First-principles data

Q: What does r2SCAN+rVV10 give for TlScS2 (thallium scandium sulfide) [R-3m, #166]?
A: The V/N is 23 A^3/atom.